R-type MoS2 homobilayer switching from AbA BcB to AbA CaC stacking by interlayer sliding, with +1% biaxial strain applied, stacking notation starts at the bottom, capitals mark anions by optB86b-vdW (remark: not checked against measurements; sensitive to the choice of valence shells) → interlayer binding energy 24.90 meV/Å², sliding barrier 16.07 meV per unit cell, sliding barrier per area 1.821 meV/Å², peak interlayer shear stress 500 MPa
bilayer of H-MoSTe (Te-Mo-S from the bottom) on WSe2 sliding from AbA BcB to AbA CaC stacking, stacking notation starts at the bottom, capitals mark anions, common in-plane lattice imposed on the layers by optB86b-vdW (remark: not checked against measurements; sensitive to the choice of valence shells) → interlayer binding energy (in AbA CaC stacking) 25.04 meV/Å², sliding barrier (out of AbA CaC stacking) 18.43 meV per unit cell, sliding barrier per area (out of AbA CaC stacking) 1.934 meV/Å², sliding barrier (out of AbA BcB stacking) 12.13 meV per unit cell, peak interlayer shear stress (out of AbA CaC stacking) 487 MPa
AbbA-BccB-CaaC-stacked 3-layer GaSe, sites labeled bottom to top, uppercase for anions and lowercase for cations by r2SCAN+rVV10 (remark: not checked against measurements) → interlayer binding energy (per interface) 14.96 meV/Å², electrostatic potential step (vacuum above minus below) -34.7 mV, out-of-plane 2D polarization (positive upward) -0.307 pC/m
6-layer stack of BN in Ab Bc Ca Ab Bc Ca stacking, sites labeled bottom to top, uppercase for anions and lowercase for cations by DFT (LDA) (remark: not checked against measurements; the LDA lacks long-range dispersion) → interlayer binding energy (per interface) 10.26 meV/Å²
parallel PtSe2-on-ZrS2 heterobilayer sliding from the AbC AbC to the AbC BcA configuration, stacking notation starts at the bottom, capitals mark anions, common in-plane lattice imposed on the layers by rev-vdW-DF2 (remark: not checked against measurements; sensitive to the choice of valence shells) → interlayer binding energy (in AbC AbC stacking) 20.14 meV/Å², sliding barrier (out of AbC AbC stacking) 31.96 meV per unit cell, sliding barrier per area (out of AbC AbC stacking) 2.717 meV/Å², sliding barrier (out of AbC BcA stacking) 6.64 meV per unit cell, peak interlayer shear stress (out of AbC AbC stacking) 555 MPa
stack of α-In2Se3-type Ga2Se3 (fourfold side up), α-In2Se3-type Ga2Se3 (fourfold side down) and α-In2Se3-type Ga2Se3 (fourfold side down) (bottom to top) in AcBbA BcCaB CaAbC stacking, sites labeled bottom to top, uppercase for anions and lowercase for cations by optB86b-vdW (remark: not checked against measurements; rough, as the gap is nearly or fully closed) → interlayer binding energy (per interface) 19.65 meV/Å², electrostatic potential step (vacuum above minus below) -737.7 mV, out-of-plane 2D polarization (positive upward) -6.532 pC/m
5-layer stack of WSe2 in AbA BaB AcA CaC AcA stacking, sites labeled bottom to top, uppercase for anions and lowercase for cations by r2SCAN+rVV10 (remark: not checked against measurements) → interlayer binding energy (per interface) 22.37 meV/Å², electrostatic potential step (vacuum above minus below) -48.5 mV, out-of-plane 2D polarization (positive upward) -0.429 pC/m
stack of α-In2Se3 (fourfold side up), α-In2Se3 (fourfold side down) and α-In2Se3 (fourfold side down) (bottom to top) in AcBbA CbBaC AbBcA stacking, sites labeled bottom to top, uppercase for anions and lowercase for cations by rev-vdW-DF2 (remark: not checked against measurements; rough, as the gap is nearly or fully closed) → interlayer binding energy (per interface) 16.73 meV/Å², electrostatic potential step (vacuum above minus below) -626.5 mV, out-of-plane 2D polarization (positive upward) -5.547 pC/m
4-layer MoSe2 with AbA BcB CbC BaB stacking, sites labeled bottom to top, uppercase for anions and lowercase for cations by DFT (LDA) (remark: not checked against measurements; the LDA lacks long-range dispersion) → interlayer binding energy (per interface) 13.12 meV/Å²
parallel PtSe2-on-SnS2 heterobilayer sliding from the AbC AbC to the AbC BcA configuration, stacking notation starts at the bottom, capitals mark anions, common in-plane lattice imposed on the layers by rev-vdW-DF2 (remark: not checked against measurements; sensitive to the choice of valence shells) → interlayer binding energy (in AbC AbC stacking) 19.16 meV/Å², sliding barrier (out of AbC AbC stacking) 24.45 meV per unit cell, sliding barrier per area (out of AbC AbC stacking) 2.069 meV/Å², sliding barrier (out of AbC BcA stacking) 22.88 meV per unit cell, peak interlayer shear stress (out of AbC AbC stacking) 517 MPa
stack of MoSe2, MoSe2 and WSe2 (bottom to top) in AbA BcB CaC stacking, stacking notation starts at the bottom, capitals mark anions, common in-plane lattice imposed on the layers by DFT (LDA) (remark: not checked against measurements; the LDA lacks long-range dispersion) → interlayer binding energy (per interface) 12.84 meV/Å²
5-layer stack of WS2 in AbA CaC AbA BcB CbC stacking, sites labeled bottom to top, uppercase for anions and lowercase for cations by r2SCAN+rVV10 (remark: not checked against measurements) → interlayer binding energy (per interface) 22.42 meV/Å², electrostatic potential step (vacuum above minus below) -56.2 mV, out-of-plane 2D polarization (positive upward) -0.498 pC/m